Q: What does ωB97X-D3(BJ) give for the gas-phase protolysis Ir(MeCp)(chd) + HBr → Ir(chd)Br + MeCpH (MeCpH: 1-methylcyclopentadiene, chd: 1,3-cyclohexadiene)?
A: The Ir-C distance (reacting bond in the first reactant) is 2.18 Å, the Ir-C Mayer bond order (reacting bond in the first reactant) is 2.12, the Hirshfeld charge on the Ir in the first reactant is 0.15 e, the H-Br distance (reacting bond in the second reactant) is 1.42 Å and the H-Br Mayer bond order (reacting bond in the second reactant) is 0.99.